Relaxed structures from a DFT study of these cases, among others:
- the reaction Co* + F* + CH4(g) → Co(CH3)* + HF(g) at a top Co atom (originally bonded to 5 F) on CoF2(110)
- the reaction Co(CH3)* + F* → Co vacancy + CoF(CH3)(g) at a top Co atom (originally bonded to 5 F) on CoF2(110)
- the reaction Co* + 2 F* → Co vacancy + CoF2(g) at a top Co atom (originally bonded to 5 F) on CoF2(110)
- the reaction Co* + 2 F* + CH4(g) → Co vacancy + CoF(CH3)(g) + HF(g) at a top Co atom (originally bonded to 5 F) on CoF2(110)
- the vacancy left by removing a top Co atom (originally bonded to 5 F) and 2 F on CoF2(110)
- the etch reaction CoF2(s) + CH4(g) → CoF(CH3)(g) + HF(g) of bulk CoF2 (P42/mnm)
- the reaction Co* + F* + Al(CH3)3(g) → Co(CH3)* + AlF(CH3)2(g) at a top Co atom (originally bonded to 5 F) on CoF2(110)
- the reaction Co* + 2 F* + Al(CH3)3(g) → Co vacancy + CoF(CH3)(g) + AlF(CH3)2(g) at a top Co atom (originally bonded to 5 F) on CoF2(110)

They can include metastable forms and reference structures, such as a clean host or a free molecule. Learned potentials proposed many of the starting structures, and made any amorphous part.

A slab (1 C, 36 Co, 71 F and 3 H atoms), relaxed in r2SCAN+rVV10 with the first 30 atoms held:
111
Lattice="11.5765 0 0 -4.1447 10.8092 0 0 0 27.5" pbc="T T F"
F 0.19 0.276 6.003
F 9.145 2.075 6.001
F 6.523 3.876 6
F 3.904 5.678 6.001
F 1.286 7.481 6.003
F -1.335 9.284 6.003
F 6.504 1.039 6.898
F 3.883 2.842 6.898
F 1.262 4.644 6.903
F -1.357 6.446 6.908
F 7.601 8.246 6.908
F 4.981 10.047 6.903
Co 10.297 0.946 7.121
Co 7.676 2.747 7.12
Co 5.057 4.548 7.12
Co 2.437 6.349 7.122
Co -0.183 8.152 7.122
Co -2.804 9.954 7.122
Co 4.515 0.954 7.244
Co 1.894 2.757 7.248
Co 2.992 9.961 7.248
F 2.507 0.842 7.344
F -0.114 2.643 7.347
F 8.842 4.444 7.35
Co -0.726 4.559 7.258
F 6.224 6.244 7.349
Co 8.232 6.361 7.263
F 3.605 8.045 7.347
Co 5.613 8.161 7.257
F 0.984 9.848 7.343
F 8.837 1.634 8.489
F 6.219 3.432 8.493
F 3.603 5.234 8.49
F 0.977 7.049 8.482
F -1.623 8.863 8.5
F 7.328 10.642 8.481
F 4.538 0.986 9.217
F 1.938 2.788 9.209
F -0.71 4.631 9.222
F 8.266 6.411 9.247
F 5.674 8.201 9.221
F 3.005 10.013 9.209
F -0.599 1.928 10.288
F 3.11 7.337 10.288
F 2.033 0.125 10.393
Co 0.532 3.561 10.447
F 8.351 3.747 10.353
F 5.75 5.536 10.355
Co 4.231 8.977 10.447
F 0.485 9.149 10.395
Co 3.154 1.771 10.486
Co 8.935 1.784 10.482
Co 6.318 3.576 10.492
Co 3.707 5.378 10.482
Co 1.083 7.166 10.46
Co -1.549 8.971 10.489
Co 1.621 10.785 10.486
Co 7.399 10.783 10.46
F 6.892 1.603 10.624
F 4.27 3.406 10.623
F 1.658 5.201 10.615
Co 9.474 5.386 10.557
F -0.954 7.026 10.611
Co 6.877 7.172 10.555
F 7.998 8.83 10.613
F 5.358 10.616 10.614
F 1.761 2.549 11.749
F -0.878 4.224 11.705
F 5.355 7.899 11.704
F 2.846 9.762 11.749
F 4.372 0.745 11.769
F 8.109 6.182 11.841
F 0.055 0.222 12.443
F 1.284 7.336 12.443
F 9.018 1.922 12.481
F 6.378 3.665 12.488
F 3.807 5.506 12.481
F -1.497 9.047 12.583
F -1.189 6.236 13.288
F 7.344 8.328 13.288
F 1.196 4.485 13.639
F 4.856 9.928 13.639
Co 4.403 0.791 13.73
F 6.402 0.891 13.704
Co 1.782 2.549 13.712
F 3.78 2.693 13.704
Co -0.832 4.324 13.665
Co -0.246 7.896 13.716
Co 5.431 7.977 13.665
Co -3.02 9.803 13.717
Co 2.838 9.783 13.712
Co 10.17 0.816 13.839
Co 2.362 6.185 13.839
Co 7.604 2.669 13.878
Co 5.011 4.452 13.878
Co 8.292 6.449 13.885
F 2.399 0.611 14.044
F 0.808 9.664 14.043
F -0.185 2.471 14.107
F 8.804 4.373 14.055
F 6.172 6.182 14.055
F 3.47 7.919 14.108
F 0.884 6.936 14.943
F 7.255 10.514 14.943
F 8.751 1.524 14.986
F 6.14 3.318 15.003
F 3.53 5.114 14.986
H -1.839 8.548 15.119
C -2.465 7.639 15.352
H -1.795 7.062 16
H 8.33 8.061 15.995

A slab (1 C, 36 Co, 71 F and 3 H atoms), relaxed in r2SCAN+rVV10 with the first 30 atoms held:
111
Lattice="11.5765 0 0 -4.1447 10.8092 0 0 0 27.5" pbc="T T F"
F 0.19 0.276 6.003
F 9.145 2.075 6.001
F 6.523 3.876 6
F 3.904 5.678 6.001
F 1.286 7.481 6.003
F -1.335 9.284 6.003
F 6.504 1.039 6.898
F 3.883 2.842 6.898
F 1.262 4.644 6.903
F -1.357 6.446 6.908
F 7.601 8.246 6.908
F 4.981 10.047 6.903
Co 10.297 0.946 7.121
Co 7.676 2.747 7.12
Co 5.057 4.548 7.12
Co 2.437 6.349 7.122
Co -0.183 8.152 7.122
Co -2.804 9.954 7.122
Co 4.515 0.954 7.244
Co 1.894 2.757 7.248
Co 2.992 9.961 7.248
F 2.507 0.842 7.344
F -0.114 2.643 7.347
F 8.842 4.444 7.35
Co -0.726 4.559 7.258
F 6.224 6.244 7.349
Co 8.232 6.361 7.263
F 3.605 8.045 7.347
Co 5.613 8.161 7.257
F 0.984 9.848 7.343
F 8.855 1.656 8.502
F 6.231 3.451 8.487
F 3.611 5.25 8.494
F 0.997 7.061 8.496
F -1.621 8.856 8.489
F 7.317 10.652 8.469
F 4.546 0.993 9.212
F 1.91 2.787 9.211
F -0.738 4.592 9.234
F 5.664 8.178 9.223
F 3.017 10.011 9.207
F 8.241 6.364 9.252
F 2.059 0.15 10.348
F -0.594 1.936 10.397
F 8.368 3.745 10.422
F 5.733 5.57 10.404
F 3.129 7.368 10.376
Co 4.259 9.003 10.447
F 0.526 9.169 10.384
Co 7.437 10.77 10.431
Co 3.169 1.79 10.477
Co 8.939 1.786 10.496
Co 0.524 3.582 10.478
Co 6.321 3.604 10.465
Co 3.687 5.394 10.487
Co 1.083 7.188 10.492
Co -1.523 8.98 10.481
Co 1.64 10.806 10.478
F 6.902 1.632 10.593
F 4.282 3.428 10.583
F 1.639 5.22 10.584
Co 9.478 5.401 10.569
F -0.95 7.018 10.597
Co 6.894 7.179 10.575
F 8.02 8.814 10.553
F 5.382 10.642 10.598
F 1.826 2.627 11.747
F 5.497 8.11 11.746
F 4.458 0.847 11.779
F -0.849 4.326 11.78
F 2.921 9.863 11.757
F 8.131 6.2 11.88
F 0.13 0.046 12.393
F 6.389 3.694 12.453
F 3.659 5.452 12.477
F 1.176 7.304 12.483
F -1.432 9.085 12.464
F 8.929 1.806 12.555
Co 10.351 0.897 13.637
F 7.517 8.349 13.618
Co 4.515 0.908 13.74
Co 1.93 2.724 13.705
Co -0.756 4.449 13.75
F -1.315 6.327 13.671
F 6.018 6.275 13.737
Co 5.55 8.166 13.709
Co 2.917 9.888 13.71
F -0.053 2.486 13.772
F 3.927 2.823 13.767
Co 7.563 2.857 13.849
Co -2.811 9.912 13.838
F 4.933 10.14 13.839
F 6.58 1.044 13.867
F 1.23 4.587 13.898
Co 4.997 4.583 13.86
Co 2.392 6.322 13.905
Co -0.239 8.069 13.867
F 2.521 0.807 13.952
Co 8.203 6.429 13.982
F 3.569 8.04 13.99
F 0.953 9.833 13.98
F 9.254 3.558 14.463
F 11.507 0.025 14.912
F 6.242 3.549 15.021
F 3.61 5.297 15.039
F 1.05 7.178 15.033
F -1.545 8.987 15.002
C 8.073 6.125 15.908
H 8.473 5.16 16.223
H 7.049 6.21 16.28
H 8.683 6.925 16.347

A slab (1 C, 36 Co, 71 F and 3 H atoms), relaxed in r2SCAN+rVV10 with the first 30 atoms held:
111
Lattice="11.5765 0 0 -4.1447 10.8092 0 0 0 27.5" pbc="T T F"
F 0.19 0.276 6.003
F 9.145 2.075 6.001
F 6.523 3.876 6
F 3.904 5.678 6.001
F 1.286 7.481 6.003
F -1.335 9.284 6.003
F 6.504 1.039 6.898
F 3.883 2.842 6.898
F 1.262 4.644 6.903
F -1.357 6.446 6.908
F 7.601 8.246 6.908
F 4.981 10.047 6.903
Co 10.297 0.946 7.121
Co 7.676 2.747 7.12
Co 5.057 4.548 7.12
Co 2.437 6.349 7.122
Co -0.183 8.152 7.122
Co -2.804 9.954 7.122
Co 4.515 0.954 7.244
Co 1.894 2.757 7.248
Co 2.992 9.961 7.248
F 2.507 0.842 7.344
F -0.114 2.643 7.347
F 8.842 4.444 7.35
Co -0.726 4.559 7.258
F 6.224 6.244 7.349
Co 8.232 6.361 7.263
F 3.605 8.045 7.347
Co 5.613 8.161 7.257
F 0.984 9.848 7.343
F 8.841 1.621 8.464
F 6.217 3.441 8.489
F 3.601 5.24 8.488
F 1.005 7.069 8.501
F -1.618 8.876 8.494
F 7.336 10.668 8.505
F 4.533 0.987 9.212
F 1.911 2.797 9.214
F -0.738 4.604 9.235
F 8.278 6.428 9.213
F 5.667 8.186 9.24
F 3.037 9.999 9.216
F 8.351 3.757 10.334
F 2.04 0.155 10.4
Co 8.938 1.802 10.418
F -0.578 1.937 10.382
F 5.729 5.554 10.385
F 3.15 7.366 10.38
F 0.521 9.17 10.388
Co 3.156 1.794 10.468
Co 0.521 3.597 10.47
Co 6.322 3.603 10.479
Co 3.696 5.391 10.471
Co 1.101 7.194 10.498
Co -1.531 8.972 10.476
Co 4.282 8.999 10.495
Co 1.638 10.802 10.468
Co 7.434 10.788 10.497
F 6.892 1.629 10.577
F 4.275 3.421 10.608
F 1.654 5.224 10.599
Co 9.464 5.42 10.581
F -0.925 7.03 10.606
Co 6.91 7.171 10.559
F 8.01 8.851 10.642
F 5.398 10.646 10.62
F 4.419 0.835 11.768
F 1.799 2.616 11.76
F -0.828 4.333 11.779
F 8.116 6.207 11.766
F 5.533 8.071 11.806
F 2.893 9.849 11.755
F 8.973 1.946 12.388
F 6.346 3.642 12.502
F 3.732 5.476 12.471
F 1.257 7.318 12.493
F -1.435 9.113 12.466
F 0.116 0.093 12.566
Co 10.241 0.957 13.635
F 4.94 10.152 13.59
Co 4.436 0.894 13.716
Co 1.883 2.765 13.702
Co -0.733 4.6 13.73
Co 2.95 9.937 13.71
F 6.456 1.079 13.807
Co 7.685 2.708 13.793
F 3.9 2.831 13.838
Co 5.046 4.593 13.794
F -1.169 6.444 13.782
Co 5.64 8.171 13.765
F -0.118 2.546 13.933
F 1.281 4.642 13.857
Co 2.467 6.363 13.908
Co -0.136 8.083 13.897
Co -2.704 9.806 13.854
F 0.961 9.844 13.949
F 2.402 0.825 13.981
F 6.206 6.307 14.001
F 8.941 4.271 14.108
F 3.654 8.096 14.051
F 7.197 9.073 14.466
F 8.96 1.664 14.904
F 6.507 3.846 15.026
F 3.776 5.411 15.022
F -1.429 9.074 15.05
F 1.23 7.302 15.073
Co 7.706 5.515 15.167
H -2.564 7.352 16.302
C 8.378 6.538 16.663
H 7.547 6.959 17.237
H 8.964 5.897 17.328

A slab (1 C, 36 Co, 71 F and 3 H atoms, net moment 2 μB), relaxed in r2SCAN+rVV10 with the first 30 atoms held:
111
Lattice="11.5765 0 0 -4.1447 10.8092 0 0 0 27.5" pbc="T T F"
F 0.19 0.276 6.003
F 9.145 2.075 6.001
F 6.523 3.876 6
F 3.904 5.678 6.001
F 1.286 7.481 6.003
F -1.335 9.284 6.003
F 6.504 1.039 6.898
F 3.883 2.842 6.898
F 1.262 4.644 6.903
F -1.357 6.446 6.908
F 7.601 8.246 6.908
F 4.981 10.047 6.903
Co 10.297 0.946 7.121
Co 7.676 2.747 7.12
Co 5.057 4.548 7.12
Co 2.437 6.349 7.122
Co -0.183 8.152 7.122
Co -2.804 9.954 7.122
Co 4.515 0.954 7.244
Co 1.894 2.757 7.248
Co 2.992 9.961 7.248
F 2.507 0.842 7.344
F -0.114 2.643 7.347
F 8.842 4.444 7.35
Co -0.726 4.559 7.258
F 6.224 6.244 7.349
Co 8.232 6.361 7.263
F 3.605 8.045 7.347
Co 5.613 8.161 7.257
F 0.984 9.848 7.343
F 8.846 1.649 8.49
F 6.231 3.45 8.497
F 3.611 5.244 8.49
F 0.976 7.057 8.484
F -1.619 8.869 8.517
F 7.338 10.647 8.483
F 4.527 0.976 9.218
F 1.917 2.774 9.219
F -0.711 4.63 9.23
F 8.277 6.42 9.242
F 5.675 8.198 9.227
F 2.999 9.991 9.215
F -0.597 1.969 10.333
F 3.15 7.354 10.322
F 2.034 0.136 10.433
F 8.371 3.768 10.385
F 5.763 5.563 10.38
Co 1.11 7.179 10.448
F 0.494 9.155 10.425
Co 7.4 10.808 10.448
Co 3.159 1.786 10.491
Co 8.935 1.799 10.482
Co 0.541 3.593 10.475
Co 6.328 3.592 10.49
Co 3.723 5.385 10.481
Co 9.489 5.409 10.547
Co 6.895 7.192 10.541
Co -1.539 8.986 10.506
Co 4.258 8.997 10.47
Co 1.631 10.796 10.486
F 6.893 1.618 10.595
F 4.281 3.415 10.598
F 1.679 5.218 10.57
F 5.365 10.64 10.558
F -0.938 7.048 10.678
F 8.015 8.849 10.668
F 4.397 0.779 11.766
F 1.785 2.595 11.771
F -0.784 4.418 11.763
F 8.15 6.247 11.825
F 5.503 8.056 11.756
F 2.882 9.804 11.762
F -0.02 0.189 12.422
F 1.302 7.284 12.42
F 8.989 1.882 12.471
F 6.368 3.655 12.476
F 3.788 5.478 12.471
F -1.475 9.077 12.636
Co 4.508 0.933 13.725
Co 1.86 2.711 13.737
Co -0.757 4.506 13.729
F -1.294 6.46 13.702
Co -0.099 8.022 13.667
Co 5.585 8.118 13.719
F 7.596 8.322 13.711
Co 2.954 9.903 13.726
Co -2.936 9.999 13.673
F 6.497 0.992 13.81
F 3.849 2.811 13.792
F 1.257 4.633 13.774
F 4.968 10.043 13.766
Co 10.227 0.942 13.872
Co 7.657 2.746 13.877
F 8.855 4.395 13.86
Co 5.057 4.526 13.873
F 6.167 6.241 13.873
Co 2.472 6.296 13.872
Co 8.21 6.331 13.858
F 2.475 0.734 13.96
F -0.129 2.603 14.002
F 3.583 8.012 13.993
F 0.896 9.765 13.957
F 8.913 1.778 15.04
F 6.252 3.488 15.023
F 3.66 5.278 15.035
F 1.034 7.151 14.953
F 7.439 10.779 14.957
C 8.326 6.475 15.758
H -2.775 7.434 15.991
H 8.924 5.646 16.143
H 7.314 6.438 16.168

A slab (1 C, 36 Co, 71 F and 3 H atoms, net moment 2 μB), relaxed in r2SCAN+rVV10 with the first 30 atoms held:
111
Lattice="11.5765 0 0 -4.1447 10.8092 0 0 0 27.5" pbc="T T F"
F 0.19 0.276 6.003
F 9.145 2.075 6.001
F 6.523 3.876 6
F 3.904 5.678 6.001
F 1.286 7.481 6.003
F -1.335 9.284 6.003
F 6.504 1.039 6.898
F 3.883 2.842 6.898
F 1.262 4.644 6.903
F -1.357 6.446 6.908
F 7.601 8.246 6.908
F 4.981 10.047 6.903
Co 10.297 0.946 7.121
Co 7.676 2.747 7.12
Co 5.057 4.548 7.12
Co 2.437 6.349 7.122
Co -0.183 8.152 7.122
Co -2.804 9.954 7.122
Co 4.515 0.954 7.244
Co 1.894 2.757 7.248
Co 2.992 9.961 7.248
F 2.507 0.842 7.344
F -0.114 2.643 7.347
F 8.842 4.444 7.35
Co -0.726 4.559 7.258
F 6.224 6.244 7.349
Co 8.232 6.361 7.263
F 3.605 8.045 7.347
Co 5.613 8.161 7.257
F 0.984 9.848 7.343
F 8.859 1.662 8.511
F 6.241 3.44 8.483
F 3.61 5.255 8.492
F 0.994 7.059 8.498
F -1.622 8.858 8.494
F 7.316 10.662 8.482
F 4.558 1.005 9.22
F 1.908 2.777 9.22
F -0.73 4.586 9.231
F 8.246 6.372 9.242
F 5.659 8.206 9.229
F 3.034 10.032 9.217
F 2.059 0.148 10.353
F -0.599 1.941 10.425
Co 6.306 3.608 10.448
F 8.366 3.736 10.448
F 5.735 5.574 10.361
F 3.13 7.375 10.378
F 0.527 9.17 10.388
Co -4.131 10.777 10.446
Co 5.787 0 10.49
Co 3.164 1.791 10.495
Co 8.945 1.782 10.495
Co 0.537 3.586 10.476
Co 3.693 5.402 10.485
Co 9.482 5.398 10.541
Co 1.087 7.192 10.492
Co 6.888 7.188 10.544
Co -1.52 8.982 10.488
Co 4.261 9.006 10.471
F 4.266 3.436 10.564
F 1.653 5.222 10.595
F -0.95 7.019 10.599
F 8.018 8.821 10.57
F 6.919 1.639 10.661
F 5.391 10.648 10.656
F 4.448 0.846 11.782
F 1.788 2.604 11.774
F -0.832 4.356 11.76
F 8.122 6.199 11.827
F 5.503 8.063 11.765
F 2.923 9.858 11.763
F 0.162 0.049 12.422
F 6.285 3.733 12.423
F 3.728 5.493 12.479
F 1.168 7.292 12.484
F -1.427 9.091 12.475
F 8.989 1.824 12.625
Co 10.383 0.833 13.675
Co 1.869 2.702 13.741
Co 7.545 2.78 13.66
Co -0.754 4.52 13.714
F -1.375 6.399 13.695
Co 5.593 8.123 13.728
F 7.571 8.269 13.683
Co 2.928 9.867 13.728
Co 4.475 0.894 13.755
F 6.552 1.04 13.833
F 3.884 2.817 13.797
F 1.237 4.595 13.819
F 8.834 4.271 13.915
Co 5 4.557 13.873
F 6.158 6.22 13.889
Co 2.408 6.318 13.888
Co 8.189 6.3 13.862
Co -0.223 8.085 13.873
Co -2.79 9.872 13.868
F 4.964 10.105 13.854
F 2.472 0.801 13.979
F -0.194 2.553 13.96
F 3.603 8.006 13.982
F 0.956 9.817 13.988
F 6.32 3.52 14.95
F 3.622 5.294 15.043
F 1.042 7.13 15.031
F -1.504 9.001 15.042
F 7.383 10.783 14.958
C 8.242 6.37 15.777
H 7.587 5.554 16.088
H -2.302 6.223 16.097
H 7.873 7.346 16.093

A slab (1 C, 36 Co, 71 F and 3 H atoms, net moment 2 μB), relaxed in r2SCAN+rVV10 with the first 30 atoms held:
111
Lattice="11.5765 0 0 -4.1447 10.8092 0 0 0 27.5" pbc="T T F"
F 0.19 0.276 6.003
F 9.145 2.075 6.001
F 6.523 3.876 6
F 3.904 5.678 6.001
F 1.286 7.481 6.003
F -1.335 9.284 6.003
F 6.504 1.039 6.898
F 3.883 2.842 6.898
F 1.262 4.644 6.903
F -1.357 6.446 6.908
F 7.601 8.246 6.908
F 4.981 10.047 6.903
Co 10.297 0.946 7.121
Co 7.676 2.747 7.12
Co 5.057 4.548 7.12
Co 2.437 6.349 7.122
Co -0.183 8.152 7.122
Co -2.804 9.954 7.122
Co 4.515 0.954 7.244
Co 1.894 2.757 7.248
Co 2.992 9.961 7.248
F 2.507 0.842 7.344
F -0.114 2.643 7.347
F 8.842 4.444 7.35
Co -0.726 4.559 7.258
F 6.224 6.244 7.349
Co 8.232 6.361 7.263
F 3.605 8.045 7.347
Co 5.613 8.161 7.257
F 0.984 9.848 7.343
F 8.82 1.625 8.48
F 6.22 3.412 8.483
F 3.604 5.243 8.48
F 0.984 7.054 8.497
F -1.626 8.854 8.502
F 7.329 10.652 8.485
F 4.572 1.011 9.239
F 1.943 2.808 9.211
F -0.727 4.626 9.221
F 8.272 6.391 9.234
F 5.66 8.208 9.221
F 3.026 10.037 9.239
F -0.597 1.934 10.297
F 5.736 5.532 10.309
F 3.097 7.384 10.334
F 2.068 0.139 10.352
Co 8.955 1.765 10.442
Co 0.513 3.589 10.445
Co 6.308 3.588 10.447
F 8.348 3.721 10.359
F 0.514 9.167 10.394
Co 3.16 1.792 10.506
Co 3.683 5.416 10.453
Co 1.064 7.188 10.491
Co 6.891 7.157 10.511
Co -1.536 8.974 10.499
Co 4.26 8.991 10.495
Co -4.125 10.781 10.464
Co 1.634 10.793 10.521
F 4.266 3.444 10.624
F 1.644 5.225 10.607
Co 9.47 5.382 10.551
F -0.967 7.017 10.628
F 8.002 8.815 10.624
F 5.407 10.619 10.618
F 6.909 1.626 10.764
F 1.677 2.53 11.708
F -0.866 4.315 11.746
F 5.437 7.863 11.701
F 4.437 0.843 11.824
F 8.063 6.107 11.81
F 2.925 9.856 11.819
F 3.726 5.601 12.442
F 0.189 0.146 12.455
F 9.069 1.841 12.46
F 6.326 3.681 12.466
F 1.154 7.339 12.493
F -1.421 9.116 12.496
F 3.557 2.867 13.435
F 5.144 9.758 13.422
Co 7.487 2.466 13.586
F -1.415 6.324 13.646
Co 10.204 0.68 13.706
Co 1.579 2.59 13.668
Co -0.961 4.391 13.731
Co 4.826 4.368 13.681
F 1.091 4.538 13.728
Co 5.584 7.804 13.664
F 7.548 8.132 13.667
Co 4.35 0.989 13.797
Co 3.12 9.847 13.789
Co 8.153 6.143 13.871
Co 2.332 6.257 13.871
Co -0.266 8.042 13.868
Co -2.876 9.809 13.891
F 8.643 4.052 13.963
F 6.094 5.916 13.974
F 2.382 0.808 14.137
F -0.383 2.461 14.081
F 3.601 7.927 14.115
F 1.179 10.097 14.076
F 8.005 0.774 14.494
F 5.733 2.253 14.486
F 3.55 5.113 14.937
F 0.992 7.108 15.017
F -1.502 8.991 15.017
F 7.243 10.625 14.967
C 8.272 6.237 15.774
H -2.265 6.096 16.083
H 7.926 7.221 16.102
H 7.636 5.446 16.182

A slab (1 C, 36 Co, 71 F and 3 H atoms), relaxed in r2SCAN+rVV10 with the first 30 atoms held:
111
Lattice="11.5765 0 0 -4.1447 10.8092 0 0 0 27.5" pbc="T T F"
F 0.19 0.276 6.003
F 9.145 2.075 6.001
F 6.523 3.876 6
F 3.904 5.678 6.001
F 1.286 7.481 6.003
F -1.335 9.284 6.003
F 6.504 1.039 6.898
F 3.883 2.842 6.898
F 1.262 4.644 6.903
F -1.357 6.446 6.908
F 7.601 8.246 6.908
F 4.981 10.047 6.903
Co 10.297 0.946 7.121
Co 7.676 2.747 7.12
Co 5.057 4.548 7.12
Co 2.437 6.349 7.122
Co -0.183 8.152 7.122
Co -2.804 9.954 7.122
Co 4.515 0.954 7.244
Co 1.894 2.757 7.248
Co 2.992 9.961 7.248
F 2.507 0.842 7.344
F -0.114 2.643 7.347
F 8.842 4.444 7.35
Co -0.726 4.559 7.258
F 6.224 6.244 7.349
Co 8.232 6.361 7.263
F 3.605 8.045 7.347
Co 5.613 8.161 7.257
F 0.984 9.848 7.343
F 8.841 1.637 8.492
F 6.227 3.439 8.49
F 3.602 5.244 8.491
F 0.983 7.04 8.493
F -1.631 8.848 8.49
F 7.322 10.653 8.49
F 4.552 1.002 9.208
F 1.926 2.809 9.212
F -0.698 4.617 9.224
F 8.261 6.407 9.232
F 5.646 8.205 9.227
F 3.036 10.008 9.215
F 2.032 0.149 10.338
F -0.599 1.952 10.338
F 5.744 5.549 10.336
F 0.512 9.147 10.337
F 8.361 3.741 10.35
F 3.12 7.344 10.351
Co 3.155 1.781 10.473
Co 8.937 1.773 10.482
Co 0.528 3.584 10.481
Co 6.32 3.586 10.48
Co 3.706 5.382 10.481
Co 9.48 5.382 10.505
Co 1.077 7.178 10.484
Co 6.87 7.187 10.51
Co -1.535 8.989 10.481
Co 4.251 8.977 10.499
Co 1.634 10.784 10.474
Co 7.419 10.793 10.48
F 6.891 1.618 10.63
F 4.279 3.416 10.609
F 1.664 5.212 10.634
F -0.971 7.021 10.631
F 7.998 8.826 10.594
F 5.378 10.615 10.627
F 4.385 0.758 11.738
F 1.76 2.562 11.741
F -0.861 4.359 11.759
F 8.058 6.106 11.774
F 5.436 7.911 11.772
F 2.855 9.765 11.753
F 0.105 0.187 12.466
F 9.023 1.904 12.474
F 6.384 3.757 12.485
F 3.844 5.504 12.486
F 1.169 7.307 12.475
F -1.387 9.175 12.466
F 7.595 8.237 13.356
F 6.43 0.909 13.629
F 3.792 2.705 13.58
F 1.167 4.529 13.63
F -1.515 6.35 13.612
F 4.945 9.868 13.609
Co 4.421 0.77 13.696
Co 1.758 2.605 13.699
Co -0.876 4.445 13.722
Co 7.994 6.288 13.741
Co 5.632 7.919 13.739
Co 2.938 9.779 13.716
Co 10.205 0.799 13.838
Co 7.592 2.613 13.843
Co 4.939 4.377 13.829
Co 2.342 6.223 13.845
Co -0.288 8.013 13.838
Co -2.866 9.862 13.816
F 2.436 0.737 14.082
F -0.229 2.545 14.067
F 8.713 4.333 14.054
F 3.546 7.885 14.051
F 0.933 9.703 14.065
F 8.729 1.456 14.959
F 6.124 3.323 14.966
F 3.527 5.102 14.966
F 0.854 6.869 14.959
F -1.749 8.711 14.954
F 7.232 10.49 14.952
C 6.367 6.459 15.106
H 5.785 5.617 15.486
H 5.939 7.338 15.647
H 7.337 6.375 15.653

A molecule (1 C, 1 Co, 1 F and 3 H atoms, net moment 3 μB), relaxed in r2SCAN+rVV10:
6
pbc="F F F"
Co -1.012 0.235 -0.569
F -2.515 0.585 -1.419
C 0.631 -0.146 0.354
H 0.432 -0.526 1.362
H 1.216 -0.901 -0.179
H 1.248 0.753 0.451

A molecule (1 C, 1 Co, 1 F and 3 H atoms, net moment 3 μB), relaxed in r2SCAN+rVV10:
6
pbc="F F F"
Co -0.841 -0.847 -0.254
F -1.363 -1.996 -1.453
C 0.38 0.513 0.332
H 0.852 0.183 1.263
H 1.155 0.715 -0.407
H -0.182 1.433 0.52
